Computed values

[G0W0@ωB97X-D3(BJ)//ωB97X-D3(BJ)] gaseous S2Cl2, name: disulfur dichloride: electron binding energy of occupied level 1, numbered downward from the highest with degenerate levels taken together = 10.2 eV, electron binding energy of occupied level 2, numbered downward from the highest with degenerate levels taken together = 11.5 eV, electron binding energy of occupied level 3, numbered downward from the highest with degenerate levels taken together = 12.5 eV, electron binding energy of occupied level 4, numbered downward from the highest with degenerate levels taken together = 13.0 eV, electron binding energy of occupied level 5, numbered downward from the highest with degenerate levels taken together = 14.6 eV, electron binding energy of occupied level 6, numbered downward from the highest with degenerate levels taken together = 15.9 eV
[G0W0@ωB97X-D3(BJ)//ωB97X-D3(BJ)] gaseous AlHFCl, name: chlorofluorohydridoaluminium: electron binding energy of occupied level 1, numbered downward from the highest with degenerate levels taken together = 12.4 eV
[G0W0@ωB97X-D3(BJ)//ωB97X-D3(BJ)] gaseous W(CO)2(N2), name: dicarbonyl(dinitrogen)tungsten (remark: not checked against measurements): electron binding energy of occupied level 1, numbered downward from the highest with degenerate levels taken together = 7.4 eV, electron binding energy of occupied level 2, numbered downward from the highest with degenerate levels taken together = 7.6 eV, electron binding energy of occupied level 3, numbered downward from the highest with degenerate levels taken together = 7.8 eV, electron binding energy of occupied level 4, numbered downward from the highest with degenerate levels taken together = 13.8 eV, electron binding energy of occupied level 5, numbered downward from the highest with degenerate levels taken together = 14.3 eV, electron binding energy of occupied level 6, numbered downward from the highest with degenerate levels taken together = 14.8 eV
[G0W0@ωB97X-D3(BJ)//ωB97X-D3(BJ)] gaseous Ni(NMe2)2, name: bis(dimethylamido)nickel (remark: not checked against measurements; a ground state's spin is unsure): electron binding energy of occupied level 1, numbered downward from the highest with degenerate levels taken together = 7.3 eV, electron binding energy of occupied level 2, numbered downward from the highest with degenerate levels taken together = 7.4 eV, electron binding energy of occupied level 3, numbered downward from the highest with degenerate levels taken together = 8.4 eV, electron binding energy of occupied level 4, numbered downward from the highest with degenerate levels taken together = 8.6 eV, electron binding energy of occupied level 5, numbered downward from the highest with degenerate levels taken together = 9.0 eV, electron binding energy of occupied level 6, numbered downward from the highest with degenerate levels taken together = 9.7 eV